First-principles data

| Crystal | Symmetry | System | Method | Remark | Result |
|---|---|---|---|---|---|
| PdSrF6 | R-3 | neutral Sr vacancy (VSr), 32-atom cell, μ_i = μ_i(pure element) | r2SCAN+D3(BJ)-ATM | doubtful: it includes the strain energy of another functional's geometry | formation enthalpy 13.9 eV |
| V2In2O7 | C2/m | (110) face, slab thickness = 15.4 Å | hybrid DFT (HSE06) | - | net spin moment 0.1 μB per atom |
| AgCoHf4 | P4/mmm | (110) face, slab thickness = 8.9 Å | MACE-MPA-0 (machine-learned potential) | - | surface energy σ 1.7 J m⁻² |
| BiIn3Se6 | P21/m | (010) surface, 6.2 Å film | DFT-PBEsol | - | ionization energy 5.3 eV |
| GaAu2LaSi | P4/nmm | - | TM | doubtful: it includes the strain energy of another functional's geometry | ΔE_f -0.7 eV/atom |
| PtRu6 | C2/m | neutral Pt vacancy (VPt), Ru-rich limit, 35-atom supercell | DFT-PBEsol | - | formation enthalpy 3.2 eV |
| Ni3GeSi | P-6m2 | (11-20) surface, 11.4 Å film | DFT (LDA) | - | average DOS within approximately ±0.2 eV of the Fermi level 0.536 states/eV per atom |
| Cs3MnH5 | I4/mcm | K substituting for Cs (8-fold site), 1 in 12 | DFT (r2SCAN) | - | substitutional energy 0.1 eV |
| TiHf6N7 | R-3 | neutral Hf vacancy (VHf), 28-atom supercell | DFT-PBEsol | - | average DOS within approximately ±0.4 eV of the Fermi level 0.251 states/eV per atom |
| BaZnP2O7 | P-1 | Hg substituting for Zn, 1 in 4 | hybrid DFT (HSE06) | - | calculated largest energy gap near the Fermi level 5.180 eV; calculated electronic gap between occupied and empty levels 5.180 eV |
| Ag5Pt3 | P4/mmm | - | DFT (r2SCAN) | - | a 2.822 Å; c-axis lattice parameter 16.48 Å; ρ 14.22 g/cm³; average nearest-neighbour interatomic distance 2.805 Å; smallest interatomic separation 2.776 Å |
| PdTeO3 | P21/m | atomically thin sheet, 2-layer | r2SCAN+rVV10 | - | ionization energy 4.7 eV |
| Y4ScAs5 | I4/m | - | DFT-PBEsol | without LO-TO splitting | highest Γ-point phonon frequency 213 cm^-1 |
| Ga3Al2InSe5S | Cm | - | r2SCAN+D3(BJ) | - | calculated band-gap energy 1.6 eV |
| Al2Ti8C3N3 | P-3m1 | Ga on the Al site (GaAl), 25% Ga-doped | DFT (r2SCAN) | - | average DOS within approximately ±0.4 eV of the Fermi level 0.312 states/eV per atom |
| CuIrMg2O6 | R3 | neutral Cu vacancy (VCu), 40-atom cell, μ_i = μ_i(pure element) | hybrid DFT (HSE06) | doubtful: it includes the strain energy of another functional's geometry | formation enthalpy 2.4 eV |